- TiWSSe3 in P3m1, No. 156, (0001)-plane biaxial strain: -4.5%: LDA density of electronic states g(E) within roughly 0.2 eV on either side of the Fermi level 0.321 states/eV per atom
- NiPtCoFe in Pmmm, No. 47, +2% biaxial strain parallel to (001), zero out-of-plane strain: PBEsol density of electronic states g(E) within roughly 0.2 eV on either side of the Fermi level 0.804 states/eV per atom, ⟨v_F⟩ 3.404 10⁵ m/s, spin polarization P close to the Fermi level -56.80 %, largest local spin magnetic moment μ_spin 2.961 Bohr magnetons
- PbSnAu2Li4 in R3m, No. 160, constrained to the Li4Au2GaPb lattice: PBEsol density of electronic states g(E) within roughly 0.2 eV on either side of the Fermi level 0.230 states/eV per atom
- Si5C3Ge2 in I-4m2: PBE+D3(BJ) density of electronic states g(E) within roughly 0.2 eV on either side of the Fermi level 0.207 states/eV per atom